HSE06 gives a pair made of a substitutional P impurity at the N site and a substitutional Cd impurity at the Ga site (P_N–Cd_Ga) in wurtzite GaN (charge 0, spin 1/2, about Cs symmetry, nucleus: Ga with 4 N at 1.93 to 1.95 Å, 4.91 Å from the atom with the most spin, mean of 2 alike) a CQ(⁶⁹Ga) of -5.73 MHz, an asymmetry of the EFG tensor of 0.21, a N↑ − N↓ in the atom's Voronoi cell of 0.003 electrons, a PAW-sphere s spin population of the atom of 0.001 electrons, an atomic p spin population ρp (PAW sphere) of 0.003 electrons and a d-projected spin magnetization within the atom's PAW sphere of 0.001 electrons.
HSE06 ΔSCF on r²SCAN+rVV10 geometries gives an I atom (bonded to Si; accepting an H bond from O; one of 3 alike) of intact adsorbed SiI4 on amorphous HfO2 with a surface OH density of 6.7 nm⁻² (coverage 0.84 per nm²) (remark: its lab check passed, but had no case like this; one small patch, and a learned potential made the glass; at best metastable, as a reacted form is lower) an I 3d5/2 core ionization energy (relative to the vacuum level of the surface with no adsorbate, calibrated using one experimental peak) of 623.31 eV.
r²SCAN on r²SCAN+rVV10 geometries predicts that a C atom (in a molecule with no bond to the surface; bonded to 3 H and N; one of 4 alike) of intact adsorbed Mo(NtBu)2(NMe2)2 on NH2- and NH-covered beta-phase Si3N4(0001) (6.0 and 6.0 per nm², respectively) (coverage 0.67 per nm²) has a Bader charge on C in the ground state of 0.41 e, a Bader charge on C in the core-hole state, including the charge of the hole of -0.73 e, a ΔN_Bader of the adsorbate (core-hole state minus ground state, overestimates charge transfer) of 0.06 and an initial-state C 1s CLS range over like atoms (max − min) of 0.34 eV.
r²SCAN+rVV10 predicts that Pca2₁ HfO2 with 12.5% Sc on cation sites, compensated by vacancies on 3.12% of O sites (clamped to the polar phase's (001) plane at 0% biaxial strain, in its own lowest orientation, one quasi-random Hf28Sc4O62 cell) (remark: not checked against measurements) has a ΔE relative to the polar Pca2_1 film of 0.0 meV per formula unit.